r²SCAN run on adamite-type zinc hydroxyphosphate finished: avg. Bader charge (Zn) = 1.43 e, avg. Bader charge (H) = 0.59 e, avg. Bader charge (P) = 3.87 e, avg. Bader charge (O) = -1.46 e
r2SCAN+rVV10 run on C12H20CuN10O6 [P-1] finished: avg. Bader charge (Cu) = 1.18 e, avg. Bader charge (C) = 0.44 e, avg. Bader charge (O) = -0.59 e, avg. Bader charge (N) = -0.69 e, avg. Bader charge (H) = 0.20 e
r²SCAN run on plutonium disulfide [P4/nmm] finished: avg. Bader charge (Pu) = 1.85 e, avg. Bader charge (S) = -0.93 e
r²SCAN run on Sc2NiCuGa4 [Amm2] finished: avg. Bader charge (Sc) = 1.53 e, avg. Bader charge (Ni) = -0.87 e, avg. Bader charge (Cu) = -0.78 e, avg. Bader charge (Ga) = -0.36 e
r2SCAN+U run on CuF7TlZr [Cmcm] finished: avg. Bader charge (Tl) = 0.92 e, avg. Bader charge (Cu) = 1.50 e, avg. Bader charge (Zr) = 2.88 e, avg. Bader charge (F) = -0.76 e
r²SCAN run on In3Tm5 [P63/mcm] finished: avg. Bader charge (Tm) = 1.22 e, avg. Bader charge (In) = -2.03 e
r²SCAN run on AlFe2Pd8 [C2/m] finished: avg. Bader charge (Fe) = 0.80 e, avg. Bader charge (Pd) = -0.42 e, avg. Bader charge (Al) = 1.77 e
r2SCAN+rVV10 run on Au2PRb4Sb [Amm2] finished: avg. Bader charge (Rb) = 0.74 e, avg. Bader charge (Au) = -0.62 e, avg. Bader charge (Sb) = -0.81 e, avg. Bader charge (P) = -0.92 e